First-principles data

amorphous oxide of In and Ga in the atomic ratio 2:1, O atom (bonded to 2 In and 1 Ga; to 3 In and 1 Ga without the defect; 2.98 Å from the defect) at interstitial H (charge -1; as a hydroxyl; nearest metals In at 2.8 Å, In at 2.8 Å, In at 3.0 Å, In at 3.0 Å and In at 3.2 Å) | r2SCAN (remark: such values missed their lab check; a learned potential made the glass; metals trap two of the electrons, and in HSE06 such forms are almost never as stable as charge +1; includes a lasting rearrangement of the glass) | ¹⁷O quadrupole coupling constant (C_Q): 5.72 MHz | η (EFG): 0.40
H₂(ads) → 2 H(ads) on Al/Rh-terminated RhAl(110), H precoverage 13.8 nm⁻², A = 1.01 nm² | harmonic transition-state theory on RPBE//rev-vdW-DF2 (remark: getting through the layer probably has a higher barrier) | log10 k_f(200 °C) in s⁻¹: 7.0 | log10 k_f(300 °C) in s⁻¹: 7.5 | log10 k_f(400 °C) in s⁻¹: 7.7 | lg(k_rev/s⁻¹) at 300 °C, site-normalised, unit coverages: 12.0 | log10(s_r) at 300 °C, with s_r the reactive sticking coefficient without blocking by the layer: -4.5
N₂O* → N₂* + O* step on the (0001) facet of Ru precovered with 2.9 TMM per nm², 1.02 nm² cell, tmm: trimethylenemethane | RPBE//rev-vdW-DF2 (remark: the saddle has no imaginary mode on a rigid slab; the saddle is mainly another motion than the bond's breaking) | E_a of the reverse step, with the products adsorbed apart as the reference: 2.76 eV | transition-state energy relative to the gas-phase reactant: 0.61 eV | change in apparent activation energy relative to the clean surface, both measured from the gas phase: 0.74 eV
SiH3SiH2 adsorbed on Si-terminated NbSi2(10-12) precovered with 13.7 Si per nm², 1.53 nm² cell | optB88-vdW//rev-vdW-DF2 (remark: the same calculation in rev-vdW-DF2 missed its lab check on clean surfaces; the layer has a lower arrangement that the search missed) | ΔE_form (ref. SiH₄(g) and H₂(g)): -0.89 eV
Si₂Cl₆ on unpassivated, bare Al(111), 0.91 intact molecules per nm² | rev-vdW-DF2 (remark: partly dissociated, with a bond stretched by over 18%; at best metastable, as a reacted form is lower in r2SCAN+rVV10) | shortest bond from adsorbate Cl to surface Al: 2.33 Å
GaAl₃P₄ [P-43m], Mo_Ga, ordered alloy, chemical potentials referenced to the elemental phases | r²SCAN with HSE06 band edges (remark: not checked against measurements) | formation energy with the Fermi level at midgap: 2.43 eV | lowest-formation-energy charge state at midgap: 1 e
amorphous oxide of In and Zn in the atomic ratio 2:1, In atom (bonded to 4 O; 3.80 Å from the defect) at an O vacancy (charge 0; the missing O was bonded to 3 In; nearest metals In at 1.6 Å, In at 2.0 Å, In at 2.1 Å, Zn at 3.6 Å and Zn at 3.6 Å) | r2SCAN (remark: such values missed their lab check, which had only other elements; a learned potential made the glass) | ¹¹⁵In C_Q: 184 MHz | η (EFG): 0.73
unmodified rhenium (0001), ordered monolayer of the thiol C6H6S (R-SH → RS* + ½ H2, R = phenyl), areal density 3.81 nm⁻², 2-molecule supercell | rev-vdW-DF2 (remark: this kind of calculation missed its lab check; such changes were mostly too negative; a ring has leant over, and binds through its carbons) | Φ_coated − Φ_uncoated: -1.66 eV
Mg diffusion along the coincidence interface of Mo(001) with TiN(001), matched at 8:9 surface cells, rotated by 45°, TiN strained by -0.7% and -0.7% | RPBE (remark: the same calculation in r2SCAN missed its lab check; an idealized interface) | migration barrier of the Mg_Mo–V_Mo complex in the [010] direction: 1.68 eV | migration barrier of the Mg_Mo–V_Mo complex in the [-100] direction: 1.68 eV | energy barrier for Mg interstitial or interstitialcy migration along [010]: 1.72 eV | energy barrier for Mg interstitial or interstitialcy migration along [-100]: 1.72 eV
reaction Pt(CH3)3(Cp)* → Pt(CH2)(CH3)2(Cp)* + H* on Si-terminated PtSi(011) (axes b < a < c) precovered with 3.8 CH3 per nm², A = 1.58 nm² | harmonic transition-state theory on RPBE//rev-vdW-DF2 (remark: may be too fast, as any rise to the separated fragments isn't counted; the reactant is unbound in this method, so this means little) | log10 k_f(200 °C) in s⁻¹: -2.7 | log10 k_f(300 °C) in s⁻¹: 0.3 | log10 k_f(400 °C) in s⁻¹: 2.4
a shorted capacitor of polar (Pca21) Hf0.5Zr0.5O2 (001) between Ni(001) electrodes, 10 cation planes thick, ordered alloy, fcc Ni strained to fit the film, abrupt single-domain model, polarization counted from cubic fluorite | PBEsol with a finer k-mesh on r²SCAN+rVV10 geometries (remark: the same calculation in HSE06 missed its lab check) | Φ_n (P pointing away from the interface): 1.72 eV | electron Schottky barrier height with polarization pointing toward the interface: 2.17 eV | depth of the valence-band maximum below the electrode Fermi level (P away from the interface): 2.32 eV | φ_Bp at the interface where P points from the film into the electrode: 1.86 eV
aqueous Si-O scission with HF₂⁻ as the etching species (Si(OSiH₃)F₂-OSiH₃ cluster for SiO₂), associative pathway, 2 additional explicit waters, etchant concentration 1 mol/L | ωB97M-V/C-PCM//B3LYP-D4 (remark: this method missed its lab check; the change with temperature is unreliable) | base-10 logarithm of the per-bond Eyring rate in s⁻¹ at 80 °C and an etchant concentration of 1 mol L⁻¹: 6.1
amorphous In-Ga-Zn oxide (In:Ga:Zn = 2:1:1), O atom (neighbours Zn at 1.94 Å (which has 4 O), In at 2.05 Å (4 O), In at 2.12 Å (5 O); 2.82 Å from the defect) at an O vacancy with one H 3.2 Å away (charge 0; as H on metal; the missing O was bonded to 2 Ga and 1 Zn; the metals nearest to the vacant site are Ga at 1.8 Å, In at 1.9 Å, Zn at 1.9 Å, Ga at 3.2 Å and Ga at 3.3 Å) | r2SCAN (remark: not checked against measurements; a learned potential made the glass; this form is never the stable one in HSE06) | ¹⁷O a_iso: -67.0 MHz | smallest-magnitude ¹⁷O A-tensor principal component: -50.0 MHz | ¹⁷O hyperfine principal value (intermediate in magnitude): -50.0 MHz | largest-magnitude principal value of the ¹⁷O hyperfine tensor: -99.0 MHz
N(Si)2 dangling-bond defect near the Si(001)/Si₃N₄ interface, 3.0 Å into the amorphous Si3N4 from interface 1, total charge 0, reaction: N-H + H′2 → N-H′ + HH′ | HSE06 (remark: one path at one site in one model; the products have a lower arrangement; not checked against measurements) | reverse activation energy: 1.63 eV | ΔE = E_final − E_initial: 0.41 eV
the aqueous cleavage of the Mo-O bond of MoO2(OH)-OMoO2OH (a cluster model of MoO3) by H3PO4, no further explicit waters, etchant at 1 mol/L, a path on which the metal first binds the new group | LC-ωPBE-D3(BJ)/SMD//B3LYP-D4 (remark: this method missed its lab check; the change with temperature is unreliable; the metal has fewer neighbors than in many solids, so may react far more easily than its film; the metal may hold too few waters; ωB97M-V's barriers on metals are below measured ones; forms with a further bridge, which can be much lower, were left out) | base-10 logarithm of the per-bond Eyring rate in s⁻¹ at 80 °C and an etchant concentration of 1 mol L⁻¹: 7.5 | base-10 logarithm of the per-bond Eyring rate in s⁻¹ at 160 °C and an etchant concentration of 1 mol L⁻¹: 7.0
the reaction RhCl(CO)* → RhCl* + CO* on Si-terminated MnP-type RhSi(011) (axes b < a < c) precovered with 3.8 Cl per nm², 1.58 nm² cell | harmonic transition-state theory on optB88-vdW//rev-vdW-DF2 (remark: the same calculation in rev-vdW-DF2 missed its lab check on clean surfaces' barriers; the barrier may be too high, as the path starts above the reactants' lowest state; the saddle has no imaginary mode on a rigid slab) | log10 k_f(200 °C) in s⁻¹: 1.6 | log10 k_f(300 °C) in s⁻¹: 3.5 | log10 k_f(400 °C) in s⁻¹: 4.8 | lg(k_rev/s⁻¹) at 300 °C, site-normalised, unit coverages: 6.4
glassy Ga₂O₃, O atom (bonded to 3 Ga; 2.63 Å from the defect) at an O vacancy (charge +2; the missing O was bonded to 3 Ga; nearest metals Ga at 2.1 Å, Ga at 2.1 Å, Ga at 2.2 Å, Ga at 3.1 Å and Ga at 3.1 Å) | r2SCAN (remark: such values missed their lab check; a learned potential made the glass) | ¹⁷O quadrupole coupling constant (C_Q): 6.71 MHz | η (EFG): 0.23
zircon-type HfSiO₄, (N_O–N_O) defect complex, charge -1, spin 1/2, about C1 symmetry, nucleus: Si with 3 O at 1.62 to 1.63 Å and 1 N at 1.70 Å, 1.7 Å from the atom with the most spin | DD-PBE0 on HSE06 geometries (remark: this charge is never the stable one) | Voronoi spin population of the atom: 0.013 electrons
c-Si, (Zn_Si–Crᵢ) defect complex, charge 0, spin 2, about Cs symmetry, nucleus: Si with 4 Si at 2.33 to 2.36 Å, 4.88 Å from the atom with the most spin | PBEsol on HSE06 geometries (remark: the isotropic part lacks core polarization) | Fermi-contact hyperfine coupling a for silicon-29: -10.9 MHz | anisotropic part b of the silicon-29 hyperfine interaction (where A∥ = a + 2b): -0.99 MHz
near-interfacial C DB (three back bonds to Si) with added H in model 4 of a stack of SiO₂ on {0001}-oriented 4H-SiC, 0.9 Å into the 4H-SiC from its (000-1) carbon-face interface with SiO₂ (interface 2) | HSE06 (remark: one site in one model; a lower structure may be missing; this method missed its lab check) | energy change on passivation with the atomic chemical potential set by H₂ molecules and the Fermi level at the center of the 4H-SiC bandgap (negative if energy is released): -2.16 eV
amorphous In-Zn oxide (In:Zn = 1:1), O atom (bonded to 2 In and 2 Zn at 1.92 to 2.27 Å) (the higher in coupling of 2 such), defect-free, quenched sample 7 | LAK on r²SCAN geometries (remark: such values missed their lab check; a learned potential made the glass) | ¹⁷O quadrupole coupling constant (C_Q): 1.94 MHz
one Cu adatom on the Pt(111) surface biaxially compressed by 1.5% | r²SCAN+rVV10 (remark: the program warned about an electronic state) | shortest distance to an Pt atom at the transition state of the lowest-barrier hop: 2.41 Å | perpendicular height at the transition state for the most favourable hop, referenced to the clean surface's highest atom: 1.88 Å | QTAIM (Bader) charge at the saddle point of the lowest-barrier hop: 0.41 e | absolute Hirshfeld spin moment of the adatom at the saddle point of the easiest hop: 0.00 Bohr magnetons
amorphous oxide of In and Zn in the atomic ratio 1:2, O atom (bonded to 2 In and 2 Zn; 3.74 Å from the defect) at an O vacancy holding two H (charge +2; as one H on metal and a hydroxyl; the missing O was bonded to 1 In and 3 Zn; nearest metals Zn at 1.9 Å, Zn at 2.0 Å, In at 2.2 Å, Zn at 2.2 Å and Zn at 2.8 Å) | HSE06 on r²SCAN geometries (remark: such values missed their lab check; a learned potential made the glass) | ¹⁷O quadrupole coupling constant (C_Q): -2.16 MHz
zirconium segregated at the Cu(001)∥TiN(001) coincidence interface, solute substitution for Cu at a distance of 1.3 Å from the interface plane, one solute per 0.83 nm², 13:9 surface-cell coincidence, 33.7° rotation, strain on TiN 1.5% and 1.5% | r2SCAN (remark: not checked against measurements; an idealized interface, with no sites tried inside the TiN) | energy change on moving the solute from a substitutional site in bulk Cu to the segregation site: -1.30 eV